{"compound": "MgPdF4", "space_group": "Cmmm", "method": "PBEsol+DMFT", "largest lasting magnetic moment of any d shell in the paramagnetic regime [Bohr magnetons]": 1.856, "highest instantaneous on-site magnetic moment of the d electrons [Bohr magnetons]": 1.892}
{"compound": "TaV2Fe3", "space_group": "P4/mmm", "system": "point defect v(V)⁰, 24 atoms/cell", "method": "PBEsol+DMFT", "largest lasting magnetic moment of any d shell in the paramagnetic regime [Bohr magnetons]": 0.350, "highest instantaneous on-site magnetic moment of the d electrons [Bohr magnetons]": 1.843}
{"compound": "LaRuGe3", "space_group": "I4mm", "system": "point defect V(La)⁰, 25 atoms/cell", "method": "PBEsol+DMFT", "largest lasting magnetic moment of any d shell in the paramagnetic regime [Bohr magnetons]": 0.080, "highest instantaneous on-site magnetic moment of the d electrons [Bohr magnetons]": 1.454}
{"compound": "CrIr2Rh", "space_group": "I-4m2", "system": "(100) surface plane, 3.8 Å thick layer", "method": "PBEsol+DMFT", "largest lasting magnetic moment of any d shell in the paramagnetic regime [Bohr magnetons]": 4.207, "highest instantaneous on-site magnetic moment of the d electrons [Bohr magnetons]": 4.319}
{"compound": "Fe2HfSi2", "space_group": "Pbcm", "system": "(010) surface plane, 3.5 Å thick layer", "method": "PBEsol+DMFT", "largest lasting magnetic moment of any d shell in the paramagnetic regime [Bohr magnetons]": 1.016, "highest instantaneous on-site magnetic moment of the d electrons [Bohr magnetons]": 2.011, "quasiparticle mass enhancement": 2.136}
{"compound": "HfZr2Ag", "system": "film with its surfaces parallel to the (110) planes, around 9 angstroms thick, outermost zirconium swapped out for titanium", "method": "PBEsol+DMFT", "largest lasting magnetic moment of any d shell in the paramagnetic regime [Bohr magnetons]": 0.899, "highest instantaneous on-site magnetic moment of the d electrons [Bohr magnetons]": 1.839, "quasiparticle mass enhancement": 1.469}
{"compound": "K2PdO2", "space_group": "Cmc21", "system": "point defect Li(i)⁰, 30 atoms/cell", "method": "PBEsol+DMFT", "largest lasting magnetic moment of any d shell in the paramagnetic regime [Bohr magnetons]": 0.788, "highest instantaneous on-site magnetic moment of the d electrons [Bohr magnetons]": 0.957}
{"compound": "BaMnRuP2", "space_group": "I-4m2", "method": "PBEsol+DMFT", "largest lasting magnetic moment of any d shell in the paramagnetic regime [Bohr magnetons]": 1.474, "highest instantaneous on-site magnetic moment of the d electrons [Bohr magnetons]": 2.382, "quasiparticle mass enhancement": 2.447}
{"compound": "MgIrNiGa", "space_group": "F-43m", "system": "point defect Ca(Mg), doped with 25% calcium", "method": "PBEsol+DMFT", "largest lasting magnetic moment of any d shell in the paramagnetic regime [Bohr magnetons]": 0.092, "highest instantaneous on-site magnetic moment of the d electrons [Bohr magnetons]": 0.948}
{"compound": "orthorhombic La2CuO4", "method": "PBEsol+DMFT", "largest lasting magnetic moment of any d shell in the paramagnetic regime [Bohr magnetons]": 0.791, "highest instantaneous on-site magnetic moment of the d electrons [Bohr magnetons]": 0.918}
{"compound": "Pt2Al3", "space_group": "P-3m1", "system": "Co substituting for Al (6-fold site), 1 in 18", "method": "PBEsol+DMFT", "largest lasting magnetic moment of any d shell in the paramagnetic regime [Bohr magnetons]": 1.973, "highest instantaneous on-site magnetic moment of the d electrons [Bohr magnetons]": 2.096}
{"compound": "wolframite-type FeVO4", "space_group": "P2/c", "method": "PBEsol+DMFT", "remark": "not the ground state", "largest lasting magnetic moment of any d shell in the paramagnetic regime [Bohr magnetons]": 4.598, "highest instantaneous on-site magnetic moment of the d electrons [Bohr magnetons]": 4.641}
{"compound": "ScTiSi", "space_group": "P4/nmm", "system": "(001) surface plane, 7.2 Å thick layer", "method": "PBEsol+DMFT", "largest lasting magnetic moment of any d shell in the paramagnetic regime [Bohr magnetons]": 0.324, "highest instantaneous on-site magnetic moment of the d electrons [Bohr magnetons]": 1.657, "quasiparticle mass enhancement": 1.297}
{"compound": "MnFeNiGa", "space_group": "F-43m", "system": "point defect Cd(Ga), 1 of 8 replaced", "method": "PBEsol+DMFT", "largest lasting magnetic moment of any d shell in the paramagnetic regime [Bohr magnetons]": 3.240, "highest instantaneous on-site magnetic moment of the d electrons [Bohr magnetons]": 3.466}
{"compound": "antiperovskite MgCo3C", "method": "PBEsol+DMFT", "largest lasting magnetic moment of any d shell in the paramagnetic regime [Bohr magnetons]": 0.348, "highest instantaneous on-site magnetic moment of the d electrons [Bohr magnetons]": 1.423}
{"compound": "L10 CoPt", "space_group": "P4/mmm", "system": "Mo substituting for Pt, 1 in 16", "method": "PBEsol+DMFT", "largest lasting magnetic moment of any d shell in the paramagnetic regime [Bohr magnetons]": 1.321, "highest instantaneous on-site magnetic moment of the d electrons [Bohr magnetons]": 1.818}
{"compound": "HfTiMnRh", "space_group": "P4mm", "method": "PBEsol+DMFT", "largest lasting magnetic moment of any d shell in the paramagnetic regime [Bohr magnetons]": 0.111, "highest instantaneous on-site magnetic moment of the d electrons [Bohr magnetons]": 1.793, "quasiparticle mass enhancement": 1.153}
{"compound": "LaCo4Si", "space_group": "Cmmm", "method": "PBEsol+DMFT", "largest lasting magnetic moment of any d shell in the paramagnetic regime [Bohr magnetons]": 0.586, "highest instantaneous on-site magnetic moment of the d electrons [Bohr magnetons]": 1.493, "quasiparticle mass enhancement": 1.923}
{"compound": "Nb5V3C3N5", "space_group": "P3m1", "system": "point defect O(C) (next to 6 V), doped with 11.1% oxygen", "method": "PBEsol+DMFT", "largest lasting magnetic moment of any d shell in the paramagnetic regime [Bohr magnetons]": 0.203, "highest instantaneous on-site magnetic moment of the d electrons [Bohr magnetons]": 1.733}
{"compound": "ordered W0.25Mo0.75Se0.5Te1.5", "space_group": "Cm", "system": "point defect V(Se)⁰ (site 1 of 2), 24 atoms/cell", "method": "PBEsol+DMFT", "largest lasting magnetic moment of any d shell in the paramagnetic regime [Bohr magnetons]": 0.246, "highest instantaneous on-site magnetic moment of the d electrons [Bohr magnetons]": 1.839}
{"compound": "Cu2MnZrS4", "space_group": "Fmm2", "system": "neutral Cu vacancy, 32-atom cell", "method": "PBEsol+DMFT", "largest lasting magnetic moment of any d shell in the paramagnetic regime [Bohr magnetons]": 4.590, "highest instantaneous on-site magnetic moment of the d electrons [Bohr magnetons]": 4.639}
{"compound": "HfPd2Si2", "space_group": "I4/mmm", "system": "(100) surface plane, 3.9 Å thick layer", "method": "PBEsol+DMFT", "largest lasting magnetic moment of any d shell in the paramagnetic regime [Bohr magnetons]": 0.000, "highest instantaneous on-site magnetic moment of the d electrons [Bohr magnetons]": 0.727, "quasiparticle mass enhancement": 1.008}
{"compound": "TaVFe4", "space_group": "F-43m", "method": "PBEsol+DMFT", "largest lasting magnetic moment of any d shell in the paramagnetic regime [Bohr magnetons]": 0.563, "highest instantaneous on-site magnetic moment of the d electrons [Bohr magnetons]": 1.959}
{"compound": "Cu3O2F2", "space_group": "P21/c", "method": "PBEsol+DMFT", "largest lasting magnetic moment of any d shell in the paramagnetic regime [Bohr magnetons]": 0.900, "highest instantaneous on-site magnetic moment of the d electrons [Bohr magnetons]": 0.960}